According to LAK, 2H-WSe$_2$ has an enthalpy of formation of -0.50 eV/atom. In experiments on it, the formation enthalpy is -190.2 kJ/mol, or -0.6571 eV/atom (298.15 K, third-law evaluation of vapour pressures at 1173-1423 K, uncertainty 10 kJ/mol, Knudsen effusion).

At the PET-OMATPES (a learned potential that was trained on r2SCAN), at its own relaxed structure and not DFT's level, K$_2$O$_2$ [#64] shows an enthalpy of formation of -1.22 eV/atom. As measured, K2O2 (Cmce) has a formation enthalpy of -496 kJ/mol (298 K).